{"formula": "α-Al2O3", "sg": "R-3c", "case": "vacancy of Al next to interstitial H, in its lowest form at each charge", "xc": "HSEsol", "remark": "not checked against measurements", "relaxation volume of the defect with charge -1, electron chemical potential at the VBM [Å^3]": 3.3, "V_rel (q = -1, EF = CBM) [Å^3]": -4.7}
{"formula": "aqueous ligand substitution [WO3(OH)]⁻ + H4SiO4 → [WO3(H3SiO4)]⁻ + H2O", "case": "ligand, in any protonation state: silicate", "xc": "ωB97M-V/SMD//B3LYP-D4 with 12 explicit outer waters", "remark": "not checked against measurements, and ωB97M-V/SMD's mean absolute error on binding constants is 1.8 log units", "log Keq at 25 °C": 2.2, "ΔrG° at 25 °C [kJ mol⁻¹]": -12.3}
{"formula": "InAs", "sg": "#216", "case": "[110] tensile deformation with full transverse and shear relaxation", "xc": "r2SCAN", "remark": "on a k-mesh that may miss the band edges", "calculated band gap at 27.5% tensile strain [eV]": 0.00}
{"formula": "wurtzite GaN", "sg": "P63mc", "case": "interstitial F, charge 0, spin 1/2, about Cs symmetry, nucleus: N with 3 Ga at 1.88 to 1.95 Å and 1 F at 2.14 Å, with the most spin", "xc": "DD-PBE0 on HSE06 geometries", "remark": "this charge is never the stable one", "a_iso(¹⁴N) [MHz]": 29.5, "¹⁴N dipolar HFCC A_dip (A∥ = A_iso + 2A_dip) [MHz]": 38.4, "¹⁴N nuclear quadrupole coupling constant [MHz]": 3.90, "atomic spin population (Voronoi partitioning) [electrons]": 0.785}
{"formula": "alpha-AlF3", "sg": "#167", "case": "substitutional tantalum on the aluminum site", "xc": "DD-RSH-CAM", "photoluminescence linewidth at 300 K for recombination of a conduction-band electron with the defect in charge state +2 [eV]": 0.98}
{"formula": "a-InGaO (In:Ga = 1:1)", "case": "In atom (neighbours O at 2.01, 2.06, 2.09, 2.27 and 2.54 Å; nearest metal Ga at 3.30 Å; 3.92 Å from the defect) at an O vacancy holding one H (charge 0; as H on metal; the missing O was bonded to 1 In and 2 Ga; nearest metals In at 1.6 Å, Ga at 2.0 Å, Ga at 2.7 Å, Ga at 3.5 Å and In at 3.7 Å)", "xc": "r2SCAN", "remark": "not checked against measurements; a learned potential made the glass; this method's Ga and In couplings were 30 to 70% too small in two measured radicals; the isotropic part lacks core polarization; this form is never the stable one in HSE06", "isotropic ¹¹⁵In HFCC [MHz]": 66.0, "smallest-magnitude principal value of the ¹¹⁵In hyperfine tensor [MHz]": 63.9, "A_mid(¹¹⁵In) (hyperfine principal value of intermediate magnitude) [MHz]": 64.2, "A_max(¹¹⁵In) (hyperfine principal value of largest magnitude) [MHz]": 70.0}
{"formula": "clean (0001) facet of Ru", "case": "reaction Hf(OtBu)4 → Hf(OtBu)3* + OtBu* (Hf(OtBu)4 = tetrakis(tert-butoxo)hafnium) at a full inhibitor layer of pyridine (bound by pyridine → pyridine*; 2.5 per nm²), lateral cell area: 1.57 nm²", "xc": "optB88-vdW//r2SCAN+rVV10", "remark": "not checked against measurements; the inhibitors move aside, over an unknown barrier", "energy of the transition state with respect to the separated reactants [eV]": 0.98, "transition-state energy relative to the adsorbed state [eV]": 2.38, "inhibitor-induced shift in transition-state energy (inhibited minus uninhibited surface, each at its best site) [eV]": 2.91, "reaction energy from the separated reactants to the adsorbed products [eV]": 0.22}
{"formula": "alpha-quartz SiO2", "sg": "P3221", "case": "F on O's site, net spin 0 μB at charge +1 and 1 μB at charge 0", "xc": "r2SCAN", "remark": "one charge is never the lowest (negative U); one vibration describes it poorly; such values missed their lab check", "dimensionless Huang–Rhys coupling constant S for the defect relaxing in charge state +1 from its charge 0 geometry": 52, "1D effective phonon energy ħΩ, charge +1, +1/0 CCD [meV]": 56, "1D effective phonon energy ħΩ, charge 0, +1/0 CCD [meV]": 42, "FWHM at 0 K of the luminescence from hole capture by a centre of charge 0 [eV]": 0.64}
{"formula": "gas-phase ligand exchange between TaI5 and SiH2Cl2 to form TaClI4 and SiH2ClI", "xc": "CCSD(T)//ωB97X-D3(BJ)", "remark": "not checked against measurements", "enthalpy change of the reaction at 298 K [kJ mol⁻¹]": 6.9}
{"formula": "BN", "sg": "F-43m", "case": "interstitial Si, in the growth that favours it most, with chemical potentials relative to the elements of 0 eV for Si", "xc": "r2SCAN with HSE06 band edges", "remark": "a lower state may be missing; not checked against measurements", "E_f(q = +1, EF = E_VBM) [eV]": 11.06}
{"formula": "reaction Mo((CH3)3CN)2(N(CH3)2)2* → Mo((CH3)3CN)2(N(CH3)2)* + N(CH3)2* on Mo(110) precovered with 9.1 NH per nm²", "case": "simulation cell of 1.75 nm² in the surface plane", "xc": "harmonic transition-state theory on RPBE//rev-vdW-DF2", "remark": "it may split as it lands; the layer rearranges into a higher form than its reference, and a lower one may exist; may be too fast, as any rise to the separated fragments isn't counted; the reactant is unbound in this method, so this means little", "log10 k_fwd (s⁻¹) at 200 °C": -35.2, "log10 k_fwd (s⁻¹) at 300 °C": -27.9, "log10 k_fwd (s⁻¹) at 400 °C": -22.8}
{"formula": "neutral Si atom interacting with a neutral Kr atom in vacuum", "case": "lowest state found, a positive value means Kr is the positive end of the dipole", "xc": "scalar-relativistic r2SCAN", "μ(R = 1.8 Å) [D]": 4.39, "μ(R = 2 Å) [D]": 3.90, "μ(R = 2.2 Å) [D]": 3.30, "μ(R = 2.4 Å) [D]": 2.69, "μ(R = 2.6 Å) [D]": 2.12, "μ(R = 2.8 Å) [D]": 1.61}
{"formula": "gas-phase reaction GeH2(NCMe) → GeH2 + MeCN", "case": "NCMe: acetonitrile", "xc": "a collision-limit estimate on ωB97M-V//PBE0-D3(BJ)", "remark": "not checked against measurements", "log10 of an upper bound on the high-pressure rate constant in s⁻¹ at 200 °C": 9.2, "log10 of an upper bound on the high-pressure rate constant in s⁻¹ at 300 °C": 10.4, "log10 of an upper bound on the high-pressure rate constant in s⁻¹ at 400 °C": 11.2}
{"formula": "OH-terminated amorphous HfO2 (6.7 OH nm⁻²)", "case": "reaction O-H* + Hf(NMe2)4 → O-Hf(NMe2)3* + HNMe2 (Hf(NMe2)4 = tetrakis(dimethylamido)hafnium), lateral cell area: 1.19 nm²", "xc": "r2SCAN+rVV10", "remark": "not checked against measurements; one patch of a glass that a learned potential made", "reaction energy from the separated reactants to the adsorbed products [eV]": -3.16, "reaction energy from the separated reactants to the separated products [eV]": -2.08, "desorption energy E_des of the gas-phase product [eV]": 1.08}
{"formula": "F-43m phase of InAs with C-for-As substitution at 6.25% of the As positions (doping level 1.1×10²¹ cm⁻³)", "case": "neutral dopants in a periodic supercell, lattice constants fixed at the undoped r2SCAN+rVV10 values, without SOC", "xc": "HSE06 on r2SCAN geometries", "remark": "not checked against measurements", "v_doped/v_undoped (band velocity at the Fermi surface, supercell folding corrected)": 0.96, "Bloch spectral weight of the unfolded band at the Fermi level EF [%]": 95, "contribution of carbon orbitals to the band on the Fermi surface (FS) [%]": 3.1, "projection of the pristine host band onto the atom the dopant replaces, at the Fermi surface [%]": 4.6}
{"formula": "gaseous Zn(acac)2", "case": "name: bis(acetylacetonato)zinc", "xc": "ωB97M-V//ωB97X-D3(BJ)", "remark": "not checked against measurements", "first vertical ionization energy [eV]": 8.43, "adiabatic ionisation energy [eV]": 7.94, "adiabatic EA [eV]": 0.02, "first VDE of the corresponding monoanion [eV]": 0.37}